Relaxed structures from a DFT study of an O vacancy near the interface of amorphous Al2O3 on amorphous SiO2

They can include metastable forms and reference structures, such as a clean host or a free molecule. Learned potentials proposed many of the starting structures, and made any amorphous part.

A reaction's end (Al52H2O147Si35, charge +2), relaxed in HSE06:
236
Lattice="11 0 0 0 11 0 0 0 24.3453" pbc="T T T"
Al 2.38 8.417 0.013
Al 5.373 1.033 0.098
Al 2.504 2.912 0.113
O 2.887 6.347 0.191
Si 7.136 7.443 0.254
O 4.175 8.739 0.339
O 1.04 1.981 0.389
O 4.068 2.157 0.507
Si 8.929 5.197 0.469
Al 6.03 4.836 0.585
O 2.337 10.315 0.584
Al 0.836 0.242 0.741
Al 10.531 2.853 0.886
O 7.677 4.393 1.197
O 6.073 6.573 1.183
Al 9.877 7.779 1.2
O 8.116 8.33 1.249
O 9.497 1.558 1.256
Al 3.815 10.082 1.538
O 5.167 0.206 1.715
O 9.576 6.075 1.723
O 1.851 8.004 1.664
O 2.629 3.707 1.752
Al 2.395 6.34 1.912
O 5.453 4.097 2.061
Al 4.172 2.961 2.159
O 10.926 3.62 2.446
O 0.632 10.89 2.511
Al 8.515 1.305 2.604
O 10.532 8.535 2.587
Al 7.463 9.111 2.813
Al 1.283 9.214 2.829
O 7.527 10.857 2.818
Al 5.44 6.799 2.893
Al 7.13 4.13 3.007
O 5.884 8.454 3.042
O 7.087 2.289 3.138
Al 10.308 5.182 3.097
O 1.253 5.59 3.059
O 3.091 9.895 3.133
Al 5.931 0.873 3.235
Al 1.544 3.727 3.177
O 3.7 6.478 3.153
O 4.377 1.974 3.607
O 8.741 4.424 3.762
Al 0.297 0.877 3.909
O 6.313 5.6 3.915
O 9.614 1.442 4.014
O 1.533 2.093 4.037
O 8.446 8.401 4.089
Al 10.238 7.989 4.294
O 2.833 4.066 4.382
O 10.22 6.255 4.52
O 1.003 8.559 4.469
Al 3.88 10.308 4.633
Al 2.972 5.77 4.689
O 5.563 10.863 4.68
Al 3.133 2.359 4.975
Al 9.382 2.45 5.443
O 0.256 10.878 5.427
Al 9.126 5.136 5.464
O 3.012 0.553 5.566
O 10.613 3.696 5.638
O 3.55 8.831 5.583
Al 6.133 5.912 5.702
Al 7.771 8.177 5.707
O 4.321 5.731 5.808
Al 1.88 8.353 5.926
O 7.914 6.375 5.954
O 8.234 3.615 6.107
O 1.926 6.602 6.103
O 7.955 9.979 6.135
Al 6.49 0.011 6.225
O 6.047 7.702 6.183
O 9.942 8.429 6.169
Al 9.691 10.421 6.367
Al 1.619 0.157 6.53
O 9.544 1.218 6.691
O 3.407 3.018 6.698
O 6.517 1.595 6.78
Al 4.679 8.525 6.872
O 6.012 4.578 7.011
Al 7.004 3.144 7.197
Al 4.263 4.564 7.242
O 5.563 9.981 7.243
O 9.864 5.565 7.266
O 1.681 9.535 7.324
Al 10.704 4.037 7.351
Al 10.086 7.27 7.511
O 1.267 1.427 7.685
O 1.367 4.28 7.772
Al 1.846 5.966 7.801
H 7.664 5.989 7.97
O 10.071 10.417 8.147
Al 2.413 2.845 8.242
Al 10.553 1.2 8.267
O 3.512 5.88 8.325
O 0.598 7.115 8.44
O 9.989 2.901 8.532
H 7.249 5.637 8.532
O 3.952 8.762 8.508
O 8.801 8.012 8.57
O 7.258 3.341 9.009
O 4.167 3.632 8.991
Al 2.389 9.393 9.003
Al 5.596 9.672 8.978
Al 8.852 9.721 9.178
O 7.256 10.418 9.283
Al 7.557 7.18 9.418
O 4.993 0.177 9.709
O 6.11 8.043 9.719
Al 8.822 3.041 9.842
O 1.861 2.729 9.944
Al 5.705 3.659 9.874
O 2.421 10.85 9.982
Al 3.641 5.346 10.13
O 10.883 0.932 10.154
O 1.727 5.462 10.181
Al 0.716 6.91 10.252
O 1.883 8.261 10.345
O 5.554 5.318 10.382
Al 6.597 0.683 10.456
O 8.388 1.412 10.585
Al 1.603 1.235 10.837
O 9.336 9.925 10.817
O 9.711 4.053 10.932
O 7.771 6.663 11.028
Si 9.66 0.436 11.137
O 5.924 2.406 11.12
O 3.943 6.867 11.142
O 10.271 7.256 11.072
Al 3.996 10.824 11.121
Al 1.488 3.949 11.29
Al 5.768 6.948 11.268
O 3.294 4.137 11.682
Si 2.904 8.005 11.66
O 3.71 9.321 11.91
O 5.862 10.916 11.899
O 3.071 0.988 12.068
Si 9.029 7.072 12.066
O 0.883 2.325 12.2
O 7.593 3.934 12.262
Si 9.168 4.293 12.453
Si 6.408 2.954 12.648
O 0.86 4.953 12.588
O 9.971 0.721 12.669
O 1.932 7.377 12.759
O 6.022 7.681 12.814
O 9.236 5.785 13
O 8.545 8.256 13.03
Si 10.731 2.006 13.344
O 5.279 3.865 13.333
Si 3.667 4.027 13.289
Si 6.099 0.216 13.482
O 6.876 1.659 13.485
O 9.748 3.25 13.501
Si 1.59 5.983 13.572
Si 3.225 1.102 13.714
Si 7.093 8.373 13.8
O 3.089 2.686 14
O 3.031 5.317 14.022
O 4.658 0.503 14.133
O 6.874 9.975 14.09
O 2.133 0.192 14.444
O 0.104 1.631 14.839
O 0.623 6.407 14.752
O 7.109 7.703 15.254
Si 1.065 0.587 15.611
Si 10.964 6.507 16.215
O 0.286 10.319 16.161
O 9.781 5.423 16.426
O 10.333 7.977 16.453
O 1.834 1.332 16.782
Si 6.884 7.827 16.856
O 5.401 7.289 17.2
O 1.154 6.251 17.253
Si 10.695 9.312 17.285
O 7.112 9.402 17.29
O 8.157 1.171 17.589
O 7.791 6.705 17.575
O 1.7 3.728 17.687
Si 8.833 5.493 17.751
O 8.185 3.993 17.926
O 3.203 8.289 17.901
O 9.457 9.976 18.048
Si 1.869 2.201 18.127
Si 7.971 10.578 18.073
Si 1.877 5.226 18.249
O 3.437 5.666 18.244
Si 4.23 7.089 18.267
O 0.722 8.952 18.457
Si 8.009 2.506 18.573
O 3.3 1.986 18.846
O 9.76 6.024 18.972
Si 2.225 8.971 18.981
O 0.749 1.653 19.185
O 6.524 2.272 19.206
O 2.655 10.488 19.201
O 7.285 10.758 19.54
O 1.141 5.256 19.697
O 9.057 2.431 19.83
O 4.744 7.244 19.815
Si 3.336 0.756 19.9
Si 6.336 0.945 20.134
O 4.838 0.392 20.225
Si 10.689 5.728 20.264
O 2.376 8.113 20.345
Si 0.797 1.343 20.793
Si 3.708 7.512 21.036
O 9.77 4.687 21.076
O 2.38 1.161 21.169
Si 9.607 3.118 21.202
O 10.957 0.073 21.311
O 10.982 6.848 21.356
O 6.638 1.35 21.641
O 0.097 2.578 21.551
O 3.412 6.203 21.92
O 4.341 8.621 22.03
O 9.877 8.948 22.172
O 8.608 2.822 22.435
Si 10.994 7.851 22.599
Si 10.078 10.491 22.553
O 8.655 0.215 22.745
Si 7.725 1.523 22.799
O 1.491 8.367 22.916
O 2.515 4.078 23.237
Si 3.454 5.372 23.294
Si 5.059 9.168 23.329
O 5.104 10.739 23.369
O 6.476 8.402 23.533
O 4.979 4.92 23.619
O 8.015 6.245 23.924
O 10.496 7.295 24.045
O 10.786 10.5 23.995
O 6.898 1.763 24.169
O 10.017 4.207 24.27
